Calculated properties

| Formula | Case | Functional | Remark | Result |
|---|---|---|---|---|
| Si0.5Ge0.5(100)-(2×1), with one Cl on each dimer atom | etch step (*Ge)2(*SiCl)GeCl + HCl(g) → (*Ge)2GeCl2 + *SiHCl (HCl breaking the Ge-Si dimer bond), at the Ge that starts bonded to Cl at 2.16, Ge at 2.44, Ge at 2.45 and Si at 2.47 Å, whose 2.47 Å bond breaks, 1.22 nm² cell | RPBE//r²SCAN+rVV10 | not checked against measurements; one random arrangement of the alloy | adsorption energy before reaction (negative if bound) 0.05 eV; reaction energy (from the separated reactants to the product) 1.02 eV |
| vacancy-compensated Si-doped zinc-blende Al₀.₆₇Sc₀.₃₃N (Si on 6.25% and vacancies on 2.08% of cation sites) | stress-free, Al₂₈Sc₁₆Si₃N₄₈ SQS supercell, one configuration | r²SCAN+rVV10 | - | effective coordination number of Al 4.0; mean bond length of Al 1.906 Å; effective coordination number of Sc 3.9; mean bond length of Sc 2.071 Å; effective coordination number of Si 3.9; mean bond length of Si 1.768 Å |
| bare Rh(111) | C atom (bonded to 3 C and Ru; C-C 1.45 to 1.51 Å, C-Ru 2.29 Å) of intact adsorbed Ru(EtCp)2, coverage 1.01 per nm² | r²SCAN+rVV10 | partly dissociated, with a bond stretched by over 18% | height above the adsorbate-free surface's top heavy atom 3.0 Å |
| gaseous Cu(thd) | name: (2,2,6,6-tetramethyl-3,5-heptanedionato)copper | ωB97X-D3(BJ) | - | Hirshfeld charge on the Cu atom 0.41 e; Hirshfeld charge on the 2,2,6,6-tetramethyl-3,5-heptanedionato ligand -0.41 e |
| AlCl3 adsorbed on Al/Ni-terminated NiAl(110) | - | RPBE//rev-vdW-DF2 | the same calculation in rev-vdW-DF2 missed its lab check | adsorption energy (negative if bound) -0.78 eV; formation energy (against Al(s), HCl(g) and H2(g)) -3.67 eV |
| one Bi atom on free-standing single-layer 1T-PtSe₂ with one Pt atom removed | - | HSE06+rVV10 on r²SCAN+rVV10 geometries | not checked against measurements | barrier to pass through the sheet from where it lands (from above) 1.65 eV; barrier to pass through the sheet from where it lands (from below) 3.28 eV |
| anatase TiO2 with 6 Zr for Ti in 8 formula units | one quasi-random cell, stress-free | r²SCAN+rVV10 | this method missed its lab check; these methods wrongly put other TiO2 phases below rutile | energy relative to the rutile phase 3.8 meV per formula unit |
| wurtzite Al0.75Sc0.25N with Mg on 18.8% of the cation sites and compensating vacancies on 6.25% of the N sites | stress-free, one quasi-random Al27Sc12Mg9N45 cell | r²SCAN+rVV10 | this method missed its lab check | electromechanical coupling kt² 54.0 % |
| initially bare (0001) surface of α-Al₂O₃ after O → 2 F exchange at 5.1 O sites per nm² | reaction O(surface) + 2 HF(g) → 2 F(surface) + H2O(g), periodic surface cell, 1.37 nm² in area | RPBE//r²SCAN+rVV10 | not checked against measurements | mean reaction energy (from zero up to this coverage) -2.27 eV; mean reaction energy (from 2.9 per nm² up to this coverage) -1.85 eV |
| amorphous InGaZnO4 of low density (4.75 g/cm³) | O atom (of a hydroxyl; neighbours Ga at 1.85 Å (which has 4 O), Zn at 1.93 Å (4 O); H at 1.014 Å; 1.01 Å from the defect) at interstitial H (charge -1; as a hydroxyl; nearest metals Ga at 2.3 Å, Zn at 2.5 Å, Ga at 2.7 Å, Ga at 2.8 Å and Zn at 3.0 Å) | r2SCAN meta-GGA | such values missed their lab check; a learned potential made the glass; it may ionize in a larger cell; metals trap two of the electrons, and in HSE06 such forms are almost never as stable as charge +1; includes a lasting rearrangement of the glass | quadrupole coupling C_Q of ¹⁷O 5.94 MHz; field-gradient asymmetry η 0.32 |
| WC-type TaN | complex formed by the Ta vacancy and Ge on the Ta site, in the lowest-energy configuration along its migration path | r2SCAN meta-GGA | a rival form or path lies close; not checked against measurements | relaxation volume -2.2 Å³ |
| gas-phase reaction Cu(P(CH3)3)(acac) → Cu(acac) + P(CH3)3 | acac: acetylacetonate | rev-vdW-DF2//PBE0-D3(BJ) | not checked against measurements | reaction enthalpy at 298 K 175.6 kJ/mol |
| clean TiN(100) surface | reaction Hthd → thd* + H* (by O-H scission, with the H going to the surface's N; Hthd = 2,2,6,6-tetramethyl-3,5-heptanedione (enol)), supercell area 1.78 nm², p_gas = 10 Pa | transition-state theory on r²SCAN+rVV10 | this method missed its lab check on sticking probabilities; a structure isn't fully relaxed; the path was followed in a higher electronic state; the product can fall back, so it assumes a further step that takes 1 s | log10 of the net rate per site in s⁻¹, ignoring competing reactions (150 °C) -2.8; log10 of the net rate per site in s⁻¹, ignoring competing reactions (250 °C) -2.0; log10 of the net rate per site in s⁻¹, ignoring competing reactions (350 °C) -1.4; log10 of the net rate per site in s⁻¹, ignoring competing reactions (450 °C) -1.1 |
| amorphous indium gallium zinc oxide with an atomic ratio of In:Ga:Zn = 3:1:1 | Ga atom (bonded to 4 O; 2.58 Å from the defect) at interstitial H (charge -1; as H on metal; nearest metals In at 1.8 Å, In at 2.2 Å, Ga at 2.6 Å, In at 2.8 Å and In at 3.4 Å) | HSE06 on r²SCAN geometries | such values missed their lab check; a learned potential made the glass; usually not the lowest form at this charge; includes a lasting rearrangement of the glass | quadrupole coupling C_Q of ⁷¹Ga 16.0 MHz |
| clean CoSi₂(111) with the surface stacking sequence Si/Co/Si | Cl atom (in Cl3Zr; bonded to Zr) of reacted ZrCl4 (split into Cl3Zr (on Co and Si) and Cl (on Co and Si)), surface coverage 0.91 nm⁻² | r²SCAN ΔSCF on r²SCAN+rVV10 geometries | not checked against measurements; other products may be lower | core-level Cl 2p3/2 binding-energy shift (relative to Cl bonded to Zr in gaseous ZrCl4, after adding the adsorbate-free surface's work function) -2.65 eV; initial-state part of the Cl 2p3/2 shift (relative to Cl bonded to Zr in gaseous ZrCl4, after adding the adsorbate-free surface's work function) -0.52 eV; final-state (screening) part of the Cl 2p3/2 shift (relative to Cl bonded to Zr in gaseous ZrCl4, after adding the adsorbate-free surface's work function) -2.13 eV |
| SiFI₂ + Cl channel of gas-phase SiFClI₂ dissociation | - | PBE0-D3(BJ)//ωB97X-D3(BJ) | not checked against measurements | bond dissociation energy at 0 K 4.42 eV |
| a-In-Zn-O (cation ratio In:Zn = 5:1) | O atom (bonded to 3 In and 1 Zn at 1.92 to 2.50 Å), quenched sample no. 2, free of defects | HSE06 on r²SCAN geometries | such values missed their lab check; a learned potential made the glass | quadrupole coupling C_Q of ¹⁷O -1.67 MHz |
| 5-fold site of α-AlF₃(011̄2) | ligand transfer F* + SnCl4 → Cl* + SnFCl3, which hands Cl to a top Al atom (originally bonded to 5 F), periodic surface cell, 1.92 nm² in area | HSE06-D3(BJ)//r²SCAN+rVV10 | r2SCAN+rVV10 missed its lab check on barriers; no saddle was found; the ligand ends on another atom | activation barrier (from the adsorbed state) 1.98 eV |
| gaseous Pd(PF3)3⁺ | doublet, cation of: tris(trifluorophosphine)palladium | ωB97X-D3(BJ) | - | shortest Pd-P distance (center to ligand) 2.297 Å; longest Pd-P distance (center to ligand) 2.333 Å; smallest P-Pd-P angle 96 degrees; largest P-Pd-P angle 167 degrees |
| chain-C6 adsorbed on Al/Ir-terminated IrAl(110) | chain-C6: a chain of bare carbon atoms | optB88-vdW//rev-vdW-DF2 | the same calculation in rev-vdW-DF2 missed its lab check | formation energy (against CH4(g) and H2(g)) 11.49 eV |
| the reaction CHCHCH* → C2H2* + CH* on Si-terminated TaSi2(10-12) | - | rev-vdW-DF2 | this method missed its lab check; the surface itself rearranges | activation barrier from the adsorbed reactant 0.89 eV |
| a-In-Zn-O (cation ratio In:Zn = 2:1) | Zn atom (bonded to 4 O; 3.35 Å from the defect) at an O vacancy holding one H (charge +1; as H on metal; the missing O was bonded to 3 In and 1 Zn; nearest metals Zn at 2.2 Å, In at 2.2 Å, In at 2.3 Å, In at 2.3 Å and Zn at 3.4 Å) | LAK on r²SCAN geometries | such values missed their lab check; a learned potential made the glass | quadrupole coupling C_Q of ⁶⁷Zn 27.3 MHz |
| tetragonal Hf₀.₅Zr₀.₅O₂ in P42/nmc with Al at 3.12% and Ga at 3.12% of the cation sites and O vacancies at 1.56% of the O sites for charge neutrality | stress-free, Hf₁₅Zr₁₅AlGaO₆₃ SQS supercell, one configuration | HSE06 hybrid DFT | the same calculation in r2SCAN+rVV10 missed its lab check; the tetragonal cell is distorted, and is tetragonal only on average; the cell is held, and may deform if free; linear only in small fields | mean static permittivity (at fixed strain) 40.8; lowest principal static permittivity (at fixed strain) 19.2; middle principal static permittivity (at fixed strain) 45.4; highest principal static permittivity (at fixed strain) 57.9 |
| HfO₂:Ce (6.25 cat%) in the monoclinic P21/c phase | ε_xx = ε_yy = -1% referred to the polar phase's (111) plane, this phase's own lowest-energy orientation, one SQS realization, Hf₃₀Ce₂O₆₄ | r²SCAN+rVV10 | the monoclinic phase is strongly distorted | effective coordination number of Ce 6.4; mean bond length of Ce 2.250 Å; effective coordination number of Hf 6.3; mean bond length of Hf 2.114 Å; effective coordination number of O 3.2; mean bond length of O 2.123 Å |